First-principles data

* La₈AuIn₂ (No. 12): r²SCAN DOS at the Fermi level (SOC included) 0.82 per eV per atom
* IrAsTe₄ (No. 10): r²SCAN+rVV10 heat of formation -0.16 eV atom⁻¹
* AgZr₂TeO₈ (No. 12): r²SCAN Weiss constant θ -142 K
* perovskite barium zirconium trisulfide (No. 62): r²SCAN+rVV10 me* 0.40 m₀
* Y8CoAu2 (C2/m): r²SCAN atomic volume 26.7 A^3/atom
* Ti₂SnS₄ (No. 12): r²SCAN ε′(633 nm) 4.3, imaginary part of the dielectric function at 633 nm 10
* Mg₂IrAl (No. 194): r²SCAN number of 5d electrons per iridium atom in filled states 8.5, occupied Ir 5d band center relative to the Fermi level -2.69 eV, number of 3p electrons per aluminum atom in filled states 2.7, occupied Al 3p band center relative to the Fermi level -3.17 eV
* Ba₅AlMo₂O₁₁ (No. 62): r²SCAN+U heat of formation -2.87 eV atom⁻¹
* PbGa₂HfCl₈ (No. 10): r²SCAN+rVV10 atomic volume 29.5 A^3/atom
* Sc5CS4 (I4/m): r²SCAN volume-specific absorption cross-section σ_abs/V of a small sphere in H₂O (400–700 nm) 16 μm²/μm³, volume-specific absorption cross-section σ_abs/V of a small sphere in H₂O (700–1350 nm) 24 μm²/μm³
* Cs₄HfSe₄ (No. 121): r²SCAN+rVV10 E(VB) − E(VB−1) 0.00 eV
* Sc₈RuSn₂ (No. 71): r²SCAN shear modulus of elasticity 41.2 GPa, tensile modulus 104 GPa, Poisson coefficient 0.27, density ρ 4.73 g/cc, bulk modulus B 74.0 GPa, A^U 0.08
* Sr₂Ag₄Ga₃Al (No. 115): r²SCAN Drude plasma energy ħΩ_p 5.15 eV, Fermi velocity vF (rms) 7.00 ×10⁵ m/s, λ × ρ0 13.5 ×10⁻¹⁶ Ω m², min. plasma freq. 3.41 eV, maximum plasma frequency 5.83 eV, ρλ product along the best axis 10.4 ×10⁻¹⁶ Ω m²
* Co₇Pt (No. 225): r²SCAN ε′(633 nm) -8.6, imaginary part of the dielectric function at 633 nm 20
* YZrPt6 (P4/mmm): r²SCAN density of states at the Fermi level 0.40 per eV per atom
* Sr₃Ni₃Cu (No. 63): r²SCAN average Bader charge of Sr 1.19 e, average Bader charge of Ni -0.98 e, average Bader charge of Cu -0.63 e